Crystal	Space group	System	Theory	Remark	Electron effective mass [mₑ]	experimental value
As2SiMoO8	Pm	-	WC	-	1.70	-
In4GaP5	Imm2	+3% uniaxial strain along [001], other dimensions held	DFT-PBEsol	-	0.04	-
ZrSiC2	P63mc	-	DFT-PBE	-	0.49	-
Mg2ZnO3	P-3m1	+2% biaxial strain in the (0001) plane	revTPSS	-	0.28	-
GaAlSeS	P3m1	-	optB88-vdW	-	0.56	-
cubic BaTiO3	Pm-3m	+3.6% shear strain between [001] and [110]	WC	-	0.55	unstrained BaTiO3 (P4mm): electron mass = 6.5 m_e
PbCdF4	P4/mmm	+3% uniaxial strain along [110], other dimensions held	DFT-PBE	-	0.51	-
HgAl2Te4	I-4	at 1 GPa	DFT (LDA)	-	0.25	-
Mg2SnGeO6	R3	+1.6% uniaxial strain along [1-100]	vdW-DF-C09	-	0.30	-
ordered AlP0.5As0.5	Cm	-	PW91	doubtful	0.32	-
MgSnZn2O4	P-42m	at 8 GPa	DFT-PBE	doubtful	0.41	-
ordered PbS0.5Se0.5	Pmmn	-	DFT-PBEsol	doubtful	0.12	-
MgCd2Zn2S5	R3m	at 6 GPa	mBJ	-	0.29	-
InGa4As5	I-4	-	DFT-r2SCAN	-	0.04	-
Bi3V3N8	Pm	+2.4% uniaxial strain along [100]	DFT-PBE	-	0.77	-
strontium hafnium selenide	P4mm	-	AM05	doubtful: the gap is so narrow that the bands may be inverted	0.21	-